[RPBE] C54 TiSi2 (Fddd), H migration by the interstitial mechanism, path: the lowest for long-range travel along one line (remark: a rival form or path lies close; not checked against measurements): migration volume (positive if pressure raises the barrier) = 1.0 Å³, slope of the migration barrier with tensile biaxial strain in the (001) plane = -32 meV/%, slope of the migration barrier with tensile strain under uniaxial stress along [100] = -25 meV/%
[r2SCAN] ferroelectric orthorhombic HfO2, diffusion of the Si_Hf-V_Hf complex, path: the lowest for long-range travel along one line, charge -4 (remark: a rival form or path lies close; not checked against measurements): migration volume (positive if pressure raises the barrier) = -7.7 Å³, slope of the migration barrier with tensile biaxial strain in the (001) plane = 215 meV/%, slope of the migration barrier with tensile strain under uniaxial stress along [100] = 12 meV/%
[RPBE] body-centered cubic Nb, interstitial hydrogen diffusion, path: the lowest for long-range travel (remark: an unconfirmed saddle; the same calculation in PBEsol missed its lab check): migration volume (positive if pressure raises the barrier) = 0.1 Å³, slope of the migration barrier with tensile biaxial strain in the (110) plane (minimum over orientations) = -39 meV/%, slope of the migration barrier with tensile biaxial strain in the (110) plane (maximum over orientations) = 10 meV/%, slope of the migration barrier with tensile strain under uniaxial stress along [100] (minimum over orientations) = -23 meV/%, slope of the migration barrier with tensile strain under uniaxial stress along [100] (maximum over orientations) = 11 meV/%
[r2SCAN] bixbyite In2O3, interstitial boron diffusion, path: the lowest for long-range travel, charge +3 (remark: a rival form or path lies close; not checked against measurements): migration volume (positive if pressure raises the barrier) = -1.8 Å³, slope of the migration barrier with tensile biaxial strain in the (001) plane (minimum over orientations) = -81 meV/%, slope of the migration barrier with tensile biaxial strain in the (001) plane (maximum over orientations) = 85 meV/%, slope of the migration barrier with tensile strain under uniaxial stress along [110] (minimum over orientations) = -48 meV/%, slope of the migration barrier with tensile strain under uniaxial stress along [110] (maximum over orientations) = 105 meV/%
[HSE06] HfZrO4 (Pc), interstitial germanium diffusion, an ordered alloy, path: the lowest for long-range travel along one line, charge +4 (remark: a rival form or path lies close; not checked against measurements): migration volume (positive if pressure raises the barrier) = -2.9 Å³, slope of the migration barrier with tensile biaxial strain in the (001) plane = 116 meV/%, slope of the migration barrier with tensile strain under uniaxial stress along [100] = 64 meV/%
[r2SCAN] rock-salt TiN, diffusion of the Pd_Ti-V_Ti complex, path: the lowest for long-range travel (remark: a rival form or path lies close; not checked against measurements): migration volume (positive if pressure raises the barrier) = 4.8 Å³, slope of the migration barrier with tensile biaxial strain in the (001) plane (minimum over orientations) = -171 meV/%, slope of the migration barrier with tensile biaxial strain in the (001) plane (maximum over orientations) = -119 meV/%, slope of the migration barrier with tensile strain under uniaxial stress along [100] (minimum over orientations) = -72 meV/%, slope of the migration barrier with tensile strain under uniaxial stress along [100] (maximum over orientations) = -29 meV/%
[RPBE] MnP-type NiSi (Pnma), diffusion of the P_Si-V_Si complex, path: the lowest for long-range travel (remark: a rival form or path lies close; not checked against measurements): migration volume (positive if pressure raises the barrier) = 5.5 Å³, slope of the migration barrier with tensile biaxial strain in the (001) plane = -72 meV/%, slope of the migration barrier with tensile strain under uniaxial stress along [100] = -47 meV/%
[r2SCAN] quartz (SiO2) (P3_221), interstitial gold diffusion, path: the lowest for long-range travel along one line, charge +1 (remark: a rival form or path lies close; not checked against measurements): migration volume (positive if pressure raises the barrier) = 5.4 Å³, slope of the migration barrier with tensile biaxial strain in the (001) plane = -27 meV/%, slope of the migration barrier with tensile strain under uniaxial stress along [100] (minimum over orientations) = -53 meV/%, slope of the migration barrier with tensile strain under uniaxial stress along [100] (maximum over orientations) = 27 meV/%
[HSE06] HfSiO4 (I4_1/amd), interstitial fluorine diffusion, path: the lowest for long-range travel along one line, charge +1 (remark: a rival form or path lies close; not checked against measurements): migration volume (positive if pressure raises the barrier) = -5.1 Å³, slope of the migration barrier with tensile biaxial strain in the (001) plane = 51 meV/%, slope of the migration barrier with tensile strain under uniaxial stress along [100] (minimum over orientations) = -36 meV/%, slope of the migration barrier with tensile strain under uniaxial stress along [100] (maximum over orientations) = 84 meV/%
[HSE06] monoclinic ZrO2 (P2_1/c), interstitial tungsten diffusion, path: the lowest for long-range travel along one line, charge +2 (remark: a rival form or path lies close; not checked against measurements): migration volume (positive if pressure raises the barrier) = 4.8 Å³, slope of the migration barrier with tensile biaxial strain in the (001) plane = -215 meV/%, slope of the migration barrier with tensile strain under uniaxial stress along [100] = -7 meV/%
[PBEsol] bcc Mo, diffusion of the Cr_Mo-V_Mo complex, path: the lowest for long-range travel (remark: a rival form or path lies close; this method missed its lab check): migration volume (positive if pressure raises the barrier) = 0.0 Å³, slope of the migration barrier with tensile biaxial strain in the (110) plane (minimum over orientations) = -47 meV/%, slope of the migration barrier with tensile biaxial strain in the (110) plane (maximum over orientations) = 46 meV/%, slope of the migration barrier with tensile strain under uniaxial stress along [100] (minimum over orientations) = -1 meV/%, slope of the migration barrier with tensile strain under uniaxial stress along [100] (maximum over orientations) = 0 meV/%
[r2SCAN] bcc Ta, interstitial nitrogen diffusion, path: the lowest for long-range travel (remark: the same calculation in PBEsol missed its lab check): migration volume (positive if pressure raises the barrier) = 2.6 Å³, slope of the migration barrier with tensile biaxial strain in the (110) plane (minimum over orientations) = -46 meV/%, slope of the migration barrier with tensile biaxial strain in the (110) plane (maximum over orientations) = -2 meV/%, slope of the migration barrier with tensile strain under uniaxial stress along [100] (minimum over orientations) = -28 meV/%, slope of the migration barrier with tensile strain under uniaxial stress along [100] (maximum over orientations) = 31 meV/%
[PBEsol] diamond cubic Si (Fd-3m), diffusion of the In_Si-V_Si complex, path: the lowest for long-range travel, charge 0 (remark: the same calculation in r2SCAN missed its lab check): migration volume (positive if pressure raises the barrier) = -1.1 Å³, slope of the migration barrier with tensile biaxial strain in the (001) plane (minimum over orientations) = -11 meV/%, slope of the migration barrier with tensile biaxial strain in the (001) plane (maximum over orientations) = 32 meV/%, slope of the migration barrier with tensile strain under uniaxial stress along [110] (minimum over orientations) = -66 meV/%, slope of the migration barrier with tensile strain under uniaxial stress along [110] (maximum over orientations) = 66 meV/%
[HSE06] θ-Al2O3, diffusion of the N_O-V_O complex, path: the lowest for long-range travel along one line, charge +1 (remark: a rival form or path lies close; not checked against measurements): migration volume (positive if pressure raises the barrier) = -2.9 Å³, slope of the migration barrier with tensile biaxial strain in the (001) plane = 178 meV/%, slope of the migration barrier with tensile strain under uniaxial stress along [100] = 274 meV/%
[HSE06] zinc-blende InP (F-43m), Na migration by the interstitial mechanism, path: the lowest for long-range travel, charge +1 (remark: the same calculation in r2SCAN missed its lab check): migration volume (positive if pressure raises the barrier) = 3.0 Å³, slope of the migration barrier with tensile biaxial strain in the (001) plane = -12 meV/%, slope of the migration barrier with tensile strain under uniaxial stress along [110] (minimum over orientations) = -28 meV/%, slope of the migration barrier with tensile strain under uniaxial stress along [110] (maximum over orientations) = 17 meV/%
[HSE06] zinc-blende GaAs, interstitial phosphorus diffusion, path: the lowest for long-range travel, charge +1 (remark: a rival form or path lies close; the same calculation in r2SCAN missed its lab check): migration volume (positive if pressure raises the barrier) = -0.3 Å³, slope of the migration barrier with tensile biaxial strain in the (001) plane (minimum over orientations) = -28 meV/%, slope of the migration barrier with tensile biaxial strain in the (001) plane (maximum over orientations) = 39 meV/%, slope of the migration barrier with tensile strain under uniaxial stress along [110] (minimum over orientations) = -48 meV/%, slope of the migration barrier with tensile strain under uniaxial stress along [110] (maximum over orientations) = 40 meV/%
[PBEsol] diamond-cubic Ge, interstitial manganese diffusion, path: the lowest for long-range travel, charge +2 (remark: the same calculation in r2SCAN missed its lab check): migration volume (positive if pressure raises the barrier) = 5.4 Å³, slope of the migration barrier with tensile biaxial strain in the (001) plane = -27 meV/%, slope of the migration barrier with tensile strain under uniaxial stress along [110] (minimum over orientations) = -18 meV/%, slope of the migration barrier with tensile strain under uniaxial stress along [110] (maximum over orientations) = -8 meV/%
[PBEsol] α-Al, aluminum vacancy diffusion, path: a nearest-neighbour hop (remark: this method missed its lab check): migration volume (positive if pressure raises the barrier) = 3.3 Å³, slope of the migration barrier with tensile biaxial strain in the (111) plane (minimum over orientations) = -22 meV/%, slope of the migration barrier with tensile biaxial strain in the (111) plane (maximum over orientations) = -15 meV/%, slope of the migration barrier with tensile strain under uniaxial stress along [100] (minimum over orientations) = -44 meV/%, slope of the migration barrier with tensile strain under uniaxial stress along [100] (maximum over orientations) = 15 meV/%
[r2SCAN] α-Ti (P63/mmc), Au migration by the vacancy mechanism, path: the lowest for long-range travel within one plane, on Ti's site, paired with a vacancy of Ti (remark: a rival form or path lies close; the same calculation in PBEsol missed its lab check): migration volume (positive if pressure raises the barrier) = 0.4 Å³, slope of the migration barrier with tensile biaxial strain in the (001) plane = -61 meV/%, slope of the migration barrier with tensile strain under uniaxial stress along [100] (minimum over orientations) = -58 meV/%, slope of the migration barrier with tensile strain under uniaxial stress along [100] (maximum over orientations) = 59 meV/%
[HSE06] wurtzite AlN, interstitial gallium diffusion, path: the lowest for long-range travel within one plane, charge +1 (remark: a rival form or path lies close; not checked against measurements): migration volume (positive if pressure raises the barrier) = 1.8 Å³, slope of the migration barrier with tensile biaxial strain in the (001) plane = 10 meV/%, slope of the migration barrier with tensile strain under uniaxial stress along [100] (minimum over orientations) = -9 meV/%, slope of the migration barrier with tensile strain under uniaxial stress along [100] (maximum over orientations) = 29 meV/%
[r2SCAN] fcc Cu, interstitial helium diffusion, path: the lowest for long-range travel (remark: the same calculation in PBEsol missed its lab check): migration volume (positive if pressure raises the barrier) = -0.3 Å³, slope of the migration barrier with tensile biaxial strain in the (111) plane (minimum over orientations) = -25 meV/%, slope of the migration barrier with tensile biaxial strain in the (111) plane (maximum over orientations) = 13 meV/%, slope of the migration barrier with tensile strain under uniaxial stress along [100] = 0 meV/%
[r2SCAN] B4 ZnO, interstitial silver diffusion, path: the lowest for long-range travel within one plane, charge +1 (remark: a rival form or path lies close; not checked against measurements): migration volume (positive if pressure raises the barrier) = 3.1 Å³, slope of the migration barrier with tensile biaxial strain in the (001) plane = -45 meV/%, slope of the migration barrier with tensile strain under uniaxial stress along [100] = -12 meV/%
[r2SCAN] B1 MgO, interstitial gallium diffusion, path: the lowest for long-range travel, charge +3 (remark: a rival form or path lies close; not checked against measurements): migration volume (positive if pressure raises the barrier) = 0.7 Å³, slope of the migration barrier with tensile biaxial strain in the (001) plane (minimum over orientations) = -321 meV/%, slope of the migration barrier with tensile biaxial strain in the (001) plane (maximum over orientations) = 146 meV/%, slope of the migration barrier with tensile strain under uniaxial stress along [110] (minimum over orientations) = -160 meV/%, slope of the migration barrier with tensile strain under uniaxial stress along [110] (maximum over orientations) = 69 meV/%
[PBEsol] hcp Ru (P6_3/mmc), diffusion of the Pt_Ru-V_Ru complex, path: the lowest for long-range travel within one plane (remark: a rival form or path lies close; this method missed its lab check): migration volume (positive if pressure raises the barrier) = 2.7 Å³, slope of the migration barrier with tensile biaxial strain in the (001) plane = -79 meV/%, slope of the migration barrier with tensile strain under uniaxial stress along [100] (minimum over orientations) = -60 meV/%, slope of the migration barrier with tensile strain under uniaxial stress along [100] (maximum over orientations) = 32 meV/%